First-principles data

InGaZnO₄ in the amorphous state, Zn atom (bonded to 5 O; 2.60 Å from the defect) at interstitial H (charge +1; as a hydroxyl; nearest metals In at 2.4 Å, Zn at 2.5 Å, Zn at 2.6 Å, In at 2.6 Å and Ga at 2.7 Å)
functional: r2SCAN meta-GGA
remark: not checked against measurements; a learned potential made the glass; without the cell's charged background, about 0.2 eV higher per unit of positive charge; with the core hole its sign may differ
Zn 1s XPS binding energy shift (initial-state approximation) referenced to the mean of all Zn sites in the defect-free film: 0.04 eV
initial-state contribution to the Zn 1s binding energy shift, referenced to the same atom with no defect present: 0.35 eV

amorphous In-Ga-Zn oxide (In:Ga:Zn = 1:3:2), Zn atom (bonded to 4 O; 3.99 Å from the defect) at an O vacancy (charge +2; the missing O was bonded to 1 In, 1 Ga and 1 Zn; nearest metals Zn at 2.4 Å, In at 2.9 Å, Ga at 3.2 Å, Ga at 3.3 Å and Ga at 3.4 Å)
functional: r2SCAN meta-GGA
remark: not checked against measurements; a learned potential made the glass; without the cell's charged background, about 0.2 eV higher per unit of positive charge; with the core hole its sign may differ
Zn 1s XPS binding energy shift (initial-state approximation) referenced to the mean of all Zn sites in the defect-free film: 0.19 eV
initial-state contribution to the Zn 1s binding energy shift, referenced to the same atom with no defect present: 0.01 eV

amorphous In-Zn oxide (In:Zn = 2:1), Zn atom (bonded to 4 O; 3.70 Å from the defect) at interstitial H (charge -1; as a hydroxyl; nearest metals Zn at 2.2 Å, In at 2.6 Å, Zn at 2.9 Å, In at 3.1 Å and In at 3.1 Å)
functional: r2SCAN meta-GGA
remark: not checked against measurements; a learned potential made the glass; the structure isn't a minimum in HSE06; it may ionize in a larger cell; metals trap two of the electrons, and in HSE06 such forms are almost never as stable as charge +1; includes a lasting rearrangement of the glass; without the cell's charged background, about 0.2 eV higher per unit of positive charge; with the core hole its sign may differ
Zn 1s XPS binding energy shift (initial-state approximation) referenced to the mean of all Zn sites in the defect-free film: -0.24 eV
initial-state contribution to the Zn 1s binding energy shift, referenced to the same atom with no defect present: -0.22 eV

amorphous mixed oxide of indium, gallium and zinc in the atomic proportions 2:1:1, Zn atom (bonded to 4 O; 3.40 Å from the defect) at interstitial H (charge -1; as a hydroxyl; nearest metals In at 2.6 Å, In at 2.6 Å, Ga at 2.6 Å, In at 3.0 Å and In at 3.1 Å)
functional: r2SCAN meta-GGA
remark: not checked against measurements; a learned potential made the glass; it may ionize in a larger cell; metals trap two of the electrons, and in HSE06 such forms are almost never as stable as charge +1; includes a lasting rearrangement of the glass; without the cell's charged background, about 0.2 eV higher per unit of positive charge; with the core hole its sign may differ
Zn 1s XPS binding energy shift (initial-state approximation) referenced to the mean of all Zn sites in the defect-free film: -0.38 eV
initial-state contribution to the Zn 1s binding energy shift, referenced to the same atom with no defect present: 0.11 eV

amorphous Ga-Zn oxide (Ga:Zn = 1:5), Zn atom (neighbours O at 1.82, 1.89 and 1.95 Å; nearest metal Ga at 2.66 Å; 2.43 Å from the defect) at an O vacancy (charge +2; the missing O was bonded to 4 Zn; nearest metals Zn at 2.4 Å, Zn at 2.5 Å, Zn at 2.5 Å, Zn at 2.7 Å and Zn at 3.6 Å)
functional: r2SCAN meta-GGA
remark: not checked against measurements; a learned potential made the glass; without the cell's charged background, about 0.2 eV higher per unit of positive charge; with the core hole its sign may differ
Zn 1s XPS binding energy shift (initial-state approximation) referenced to the mean of all Zn sites in the defect-free film: 1.40 eV
initial-state contribution to the Zn 1s binding energy shift, referenced to the same atom with no defect present: 1.22 eV

amorphous In-Ga-Zn oxide (In:Ga:Zn = 2:1:3), Zn atom (bonded to 4 O; 2.59 Å from the defect) at interstitial H (charge -1; as a hydroxyl; nearest metals Ga at 2.4 Å, Zn at 2.5 Å, Zn at 2.5 Å, In at 2.5 Å and Zn at 2.6 Å)
functional: r2SCAN meta-GGA
remark: not checked against measurements; a learned potential made the glass; it may ionize in a larger cell; metals trap two of the electrons, and in HSE06 such forms are almost never as stable as charge +1; includes a lasting rearrangement of the glass; without the cell's charged background, about 0.2 eV higher per unit of positive charge; with the core hole its sign may differ
Zn 1s XPS binding energy shift (initial-state approximation) referenced to the mean of all Zn sites in the defect-free film: 0.00 eV
initial-state contribution to the Zn 1s binding energy shift, referenced to the same atom with no defect present: 0.11 eV

amorphous In-Ga-Zn oxide (In:Ga:Zn = 2:2:1), Zn atom (bonded to 4 O; to 3 O without the defect; 2.43 Å from the defect) at interstitial H (charge +1; as a hydroxyl; nearest metals Zn at 2.4 Å, Zn at 2.4 Å, In at 2.7 Å, In at 3.4 Å and Ga at 3.5 Å)
functional: r2SCAN meta-GGA
remark: not checked against measurements; a learned potential made the glass; without the cell's charged background, about 0.2 eV higher per unit of positive charge; with the core hole its sign may differ
Zn 1s XPS binding energy shift (initial-state approximation) referenced to the mean of all Zn sites in the defect-free film: 0.23 eV
initial-state contribution to the Zn 1s binding energy shift, referenced to the same atom with no defect present: 0.13 eV

amorphous In-Ga-Zn oxide (In:Ga:Zn = 1:3:6), Zn atom (bonded to 4 O; 2.79 Å from the defect) at interstitial H (charge -1; as H on metal; nearest metals Zn at 1.6 Å, Ga at 2.4 Å, Zn at 2.8 Å, Zn at 2.9 Å and Zn at 3.0 Å)
functional: r2SCAN meta-GGA
remark: not checked against measurements; a learned potential made the glass; usually not the lowest form at this charge; without the cell's charged background, about 0.2 eV higher per unit of positive charge; with the core hole its sign may differ
Zn 1s XPS binding energy shift (initial-state approximation) referenced to the mean of all Zn sites in the defect-free film: -0.32 eV
initial-state contribution to the Zn 1s binding energy shift, referenced to the same atom with no defect present: 0.00 eV

amorphous mixed oxide of indium, gallium and zinc in the atomic proportions 1:1:4, Zn atom (bonded to 4 O; to 5 O without the defect; 2.35 Å from the defect) at an O vacancy holding one H (charge -1; as H on metal; the missing O was bonded to 1 In, 1 Ga and 1 Zn; nearest metals Ga at 2.0 Å, In at 2.1 Å, Zn at 2.4 Å, In at 3.2 Å and Zn at 3.5 Å)
functional: r2SCAN meta-GGA
remark: not checked against measurements; a learned potential made the glass; it may ionize in a larger cell; metals trap two of the electrons, and in HSE06 such forms are almost never as stable as charge +1; without the cell's charged background, about 0.2 eV higher per unit of positive charge; with the core hole its sign may differ
Zn 1s XPS binding energy shift (initial-state approximation) referenced to the mean of all Zn sites in the defect-free film: 0.34 eV
initial-state contribution to the Zn 1s binding energy shift, referenced to the same atom with no defect present: 0.45 eV

amorphous mixed oxide of indium, gallium and zinc in the atomic proportions 5:1:6, Zn atom (bonded to 3 O; 2.61 Å from the defect) at interstitial H (charge -1; as a hydroxyl; nearest metals In at 2.6 Å, Zn at 2.6 Å, In at 2.7 Å, Zn at 2.7 Å and In at 2.8 Å)
functional: r2SCAN meta-GGA
remark: not checked against measurements; a learned potential made the glass; the structure isn't a minimum in HSE06; it may ionize in a larger cell; metals trap two of the electrons, and in HSE06 such forms are almost never as stable as charge +1; without the cell's charged background, about 0.2 eV higher per unit of positive charge; with the core hole its sign may differ
Zn 1s XPS binding energy shift (initial-state approximation) referenced to the mean of all Zn sites in the defect-free film: 0.70 eV
initial-state contribution to the Zn 1s binding energy shift, referenced to the same atom with no defect present: 0.09 eV

amorphous mixed oxide of indium, gallium and zinc in the atomic proportions 5:1:3, Zn atom (bonded to 4 O; 2.52 Å from the defect) at interstitial H (charge -1; as a hydroxyl; nearest metals Zn at 2.5 Å, Zn at 2.6 Å, Zn at 2.6 Å, In at 2.9 Å and In at 2.9 Å)
functional: r2SCAN meta-GGA
remark: not checked against measurements; a learned potential made the glass; metals trap two of the electrons, and in HSE06 such forms are almost never as stable as charge +1; includes a lasting rearrangement of the glass; without the cell's charged background, about 0.2 eV higher per unit of positive charge; with the core hole its sign may differ
Zn 1s XPS binding energy shift (initial-state approximation) referenced to the mean of all Zn sites in the defect-free film: 0.00 eV
initial-state contribution to the Zn 1s binding energy shift, referenced to the same atom with no defect present: -0.23 eV

amorphous indium zinc oxide with an atomic In:Zn ratio of 1:5, Zn atom (bonded to 5 O; to 4 O without the defect; 2.46 Å from the defect) at an O vacancy holding two H (charge +2; as one H on metal and a hydroxyl; the missing O was bonded to 1 In and 3 Zn; nearest metals Zn at 1.9 Å, Zn at 2.2 Å, In at 2.3 Å, Zn at 2.8 Å and Zn at 3.1 Å)
functional: r2SCAN meta-GGA
remark: not checked against measurements; a learned potential made the glass; without the cell's charged background, about 0.2 eV higher per unit of positive charge; with the core hole its sign may differ
Zn 1s XPS binding energy shift (initial-state approximation) referenced to the mean of all Zn sites in the defect-free film: 0.12 eV
initial-state contribution to the Zn 1s binding energy shift, referenced to the same atom with no defect present: 0.20 eV